Calculated properties

Crystal; System; Method; Remark; Bader charge on the attacked Si atom [e]; net Bader charge on the departing O [e]
a-SiOₓ (x = 1.5, Si₄₄O₆₆ model); reaction Si-O + NH3 → Si-NH2 + H-O of one molecule with one Si-O bond, one typical scissile bond of 1.63 Å in the bare host, first coordination shell of the Si to be attacked: 4 O, of the leaving O: 2 Si subtending 156°; r2SCAN+rVV10; the glass is a bond-switching model; 3.27; -1.64